Calculated properties

r²SCAN gives a vacancy–Be defect pair (VN–BeB) in h-boron nitride in P6_3/mmc (expt. lattice, Q = -2) (remark: such values missed their lab check, which had only other elements) an initial-state B 1s binding-energy shift from the perfect crystal (mean over 2 atoms 1.6 Å from the defect's centre) of -2.00 eV, an initial-state B 1s binding-energy shift from the perfect crystal (mean over 2 atoms 2.6 Å from the defect's centre) of -2.48 eV, an initial-state B 1s binding-energy shift from the perfect crystal (mean over 2 atoms 3.2 Å from the defect's centre) of -2.06 eV, an initial-state B 1s binding-energy shift from the perfect crystal (one atom 3.3 Å from the defect's centre) of -1.23 eV and an initial-state B 1s binding-energy shift from the perfect crystal (one atom 3.5 Å from the defect's centre) of -2.33 eV.